Calculated properties

NiGeB<sub>2</sub>O<sub>6</sub> [R-3, rhombohedral] | r²SCAN+U | constant-volume thermal pressure coefficient γ<sub>V</sub> (r2SCAN+U, 300 K): 3.31 MPa/K
AlPdKBr<sub>6</sub> [P-1, triclinic] | r²SCAN+rVV10 | calculated smallest direct gap: 1.03 eV
Ag<sub>3</sub>Gd [I4/mmm, tetragonal] | r2SCAN | maximum atomic magnetic moment μ<sub>max</sub>: 7.15 μB | magnetic polarization J: 0.00 T | magnitude of the spin polarisation of the Fermi-level density of states: 0.0 % | FM stabilisation energy against the most favourable competing order: -6 meV per magnetic atom
LiMgPdSn-type AlCoFeTi | PBEsol | net spin moment: 0.00 μB per atom
manganese dihydride [P-3m1, trigonal] | r²SCAN+rVV10 | calculated density: 3.80 g cm⁻³ | atomization energy per atom: 2.70 eV atom⁻¹ | electronic DOS g(E<sub>F</sub>): 0.179 per eV per atom
CsRbH2 [R-3m] | r²SCAN+rVV10 | net spin moment: 0.00 μB per atom
FeOCl·H<sub>2</sub>O [P2<sub>1</sub>, monoclinic] | r²SCAN+rVV10 | maximum atomic magnetic moment μ<sub>max</sub>: 3.50 μB | magnetic polarization J: 0.00 T | FM stabilisation energy against the most favourable competing order: -301.1 meV per magnetic atom
ZnTi<sub>2</sub>H<sub>2</sub> [I4/mmm, tetragonal] | rev-vdW-DF2 | net spin moment: 0.00 μB per atom
ordered Be<sub>3</sub>As<sub>1.5</sub>P<sub>0.5</sub> [Ia-3, cubic] | diffusion Monte Carlo on cohesion (with LDA's fixed nodes, against r²SCAN) | change in cohesive energy on going from DFT to diffusion QMC: -0.29 eV atom⁻¹
ZnPr<sub>2</sub>O<sub>4</sub> [Cmce, orthorhombic] | r2SCAN | E<sub>f</sub>: -2.96 eV atom⁻¹
MoVKF<sub>6</sub> [Pmmm, orthorhombic] | r²SCAN+U+rVV10 | net spin moment: 0.00 μB per atom
In<sub>2</sub>AgLiTe<sub>4</sub> [I-42m, tetragonal] | HSEsol | net spin moment: 0.00 μB per atom
LuRh5 [P6/mmm] | r2SCAN | volume per atom: 16.4 A^3/atom
gadolinium borate [Pnma, orthorhombic] | r2SCAN | calculated density: 6.47 g cm⁻³ | decomposition energy ΔE<sub>d</sub> (compound minus competing phases): 36 meV per atom | atomization energy per atom: 7.02 eV atom⁻¹
ZnCu<sub>3</sub>S<sub>8</sub> [R-3, rhombohedral] | r²SCAN+rVV10 | calculated density: 4.36 g cm⁻³ | decomposition energy ΔE<sub>d</sub> (compound minus competing phases): 41 meV per atom | atomization energy per atom: 3.51 eV atom⁻¹ | electronic DOS g(E<sub>F</sub>): 0.46 per eV per atom
ZnRuMg<sub>2</sub> [F-43m, cubic] | r2SCAN | volume per atom: 15.5 A^3/atom